formula & system & theory & remark & Bader charge of the reacting Cu atom at the transition state [e] & Bader charge of the reacting Ru atom at the transition state [e] & Bader charge of the reacting C atom at the transition state [e] \\
\hline
bare Cu(111) slab & reaction Ru(tmm)(CO)3 → Ru(tmm)(CO)2* + CO* (Ru(tmm)(CO)3 = tricarbonyl(trimethylenemethane)ruthenium) at a full inhibitor layer of 1,2,4-triazole (bound by triazole → C2H2N3* + ½ H2; 5.4 per nm²), simulation cell cross-section 1.48 nm² & r2SCAN+rVV10 & a spectator ligand has slipped on or left its metal; the inhibitors move aside, over an unknown barrier & 0.02 & 0.91 & 1.12 \\